When an O atom (bonded to 2 Ga and 1 Zn; 3.17 Å from the defect) at an O vacancy holding two H (charge +2; as one H on metal and a hydroxyl; the missing O was bonded to 1 In, 1 Ga and 1 Zn; nearest metals Ga at 1.8 Å, In at 2.1 Å, Zn at 2.6 Å, Ga at 3.1 Å and Zn at 3.8 Å) in a-InGaZnO4 at a low density of 4.75 g/cm³ is calculated with HSE06 on r²SCAN geometries (remark: such values missed their lab check; a learned potential made the glass), the C_Q(¹⁷O) is 5.05 MHz.
We ran HSE06 on r²SCAN geometries on an O atom (bonded to 3 In; 2.73 Å from the defect) at an O vacancy holding two H (charge 0; as two H on metals; the missing O was bonded to 3 In; nearest metals In at 1.9 Å, In at 2.1 Å, In at 2.1 Å, In at 3.7 Å and In at 3.7 Å) in amorphous In-Ga oxide (In:Ga = 3:1) (remark: such values missed their lab check; a learned potential made the glass) and found that its C_Q(¹⁷O) is -3.12 MHz.
When an O atom (bonded to 1 In and 2 Ga at 1.83 to 2.13 Å) in amorphous In-Ga-Zn-O (In:Ga:Zn = 2:1:1) (non-defective cell, melt-quench realization 3) is calculated with r2SCAN (remark: such values missed their lab check; a learned potential made the glass), the C_Q(¹⁷O) is 5.53 MHz and the asymmetry parameter η of the electric field gradient tensor is 0.53.